Calculated properties

Formula, Space group, Case, Theory, Remark, Result
cubic Nb6PtAg, #200, "Ni substituting for Pt, on 1 of 4 sublattice sites", WC, doubtful: it includes the strain energy of another functional's geometry, energy of substitution 1.58 eV
cubic Ag7Sn, #225, "Ge substituting for Sn, on 1 of 4 sublattice sites", r²SCAN, -, unit cell dimension a 8.291 Å; average distance from the impurity site to the 12 nearest atoms 2.894 Å; per-atom volume change ΔV/V0 -0.895 %